Simulation summary

At the ωB97M-V//ωB97X-D3(BJ) level, gaseous MoO2(NH2)(iPr-amd) (name: amido(N,N'-diisopropylacetamidinato)dioxomolybdenum) shows a weight of N-centered 2p orbitals in the vertical-ionization hole orbital of 84 %, a weight of C-centered 2p orbitals in the vertical-ionization hole orbital of 9 % and a root-mean-square radius of the orbital emptied on vertical ionisation of 1.9 Å.
At the ωB97M-V//ωB97X-D3(BJ) level, gaseous Mg(NEtMe)2 (name: bis(ethylmethylamido)magnesium) shows a weight of N-centered 2p orbitals in the vertical-ionization hole orbital of 77 %, a weight of H-centered 1s orbitals in the vertical-ionization hole orbital of 19 % and a root-mean-square radius of the orbital emptied on vertical ionisation of 1.9 Å.
At the ωB97M-V//ωB97X-D3(BJ) level, gaseous ScH(NEtMe)2 (name: bis(ethylmethylamido)hydridoscandium) shows a weight of N-centered 2p orbitals in the vertical-ionization hole orbital of 70 %, a weight of H-centered 1s orbitals in the vertical-ionization hole orbital of 13 %, a weight of Sc-centered 3d orbitals in the vertical-ionization hole orbital of 7 %, a weight of C-centered 2p orbitals in the vertical-ionization hole orbital of 6 % and a root-mean-square radius of the orbital emptied on vertical ionisation of 1.7 Å.